Crystal & System & Functional & ⟨d(C–N)⟩ over 4 N neighbors of the defect C [angstrom] \\
\hline
wurtzite AlN & C-on-Al substitution, charge state +1, C_3v symmetry & RPBE at r2SCAN's lattice & 1.574 \\